r²SCAN+rVV10 run on Ag2ZnSiTe4 (space group I-4), (103) surface finished: surface energy γ = 0.49 J/m^2